Calculated properties

DFT (PBEsol) predicts that intermetallic Os$_2$Fe$_4$GaSn [Amm2] (+2.4% (010) biaxial strain) has a longest center-to-vertex distance in the Os coordination polyhedron of 2.862 Å and a perpendicular strain ε$_⊥$ along the (010) normal of -1.792 %.